Simulation summary

When an extra La atom in amorphous Al2SiO5 (charge +3, Fermi level at mid-gap, mean over cells' lowest sites) is calculated with r²SCAN (remark: not checked against measurements; a learned potential made the glass), the solution energy relative to bulk La is -3.85 eV and the incorporation energy relative to an isolated La atom is -7.78 eV. When a Zn dopant on a Mo site (Zn_Mo) in tetragonal MoSi2 [I4/mmm] is calculated with RPBE on r²SCAN geometries (remark: not checked against measurements; may not be converged with the cell's size), the dissolution energy of Zn with elemental bulk Zn and Mo as reference states is 3.77 eV. We ran optB86b-vdW on r²SCAN geometries on a Si dopant on a N site (Si_N) in trigonal Nb2N [P-31m] (the lowest of the inequivalent sites) (remark: not checked against measurements) and found that its solution energy of Si relative to bulk Si and N2 is 4.78 eV. When In in an interstitial position (In_i) in orthorhombic NiSi [Pnma] is calculated with RPBE on r²SCAN geometries (remark: not checked against measurements; it pushes an atom of Ni off its site), the solution energy of In relative to bulk In is 3.72 eV. When one H2O molecule in amorphous InGaZnO4 (at one cell's lowest site, centred 2.05 Å from the nearest atom of the undisturbed glass, closest contact H to O 1.31 Å) is calculated with r²SCAN+rVV10 (remark: not checked against measurements; a learned potential made the glass; bonds of the glass change; for the intact gas, which may also react with the glass), the insertion energy (from the gas phase, negative when bound) is -0.46 eV and the zero-point correction to the dissolution energy is 0.09 eV. When Si in an interstitial position (Si_i) in hexagonal TiB2 [P6/mmm] is calculated with optB86b-vdW on r²SCAN geometries (remark: not checked against measurements; may not be converged with the cell's size; it pushes an atom of B off its site), the solution energy of Si relative to bulk Si is 8.22 eV. When an extra Cu atom in amorphous In2O3 (charge +1, Fermi level at mid-gap, mean over cells' lowest sites) is calculated with r²SCAN+rVV10 on r²SCAN geometries (remark: not checked against measurements; a learned potential made the glass; charge or spin leaves the guest in some cells), the solution energy relative to bulk Cu is -1.01 eV and the incorporation energy relative to an isolated Cu atom is -5.14 eV. When interstitial B in Ni3Si [Pm-3m] (most stable site, B next to 6 Ni, B taken from α-rhombohedral B) is calculated with RPBE on rescaled r²SCAN geometries (remark: not checked against measurements), the heat of solution without zero-point correction is 0.77 eV.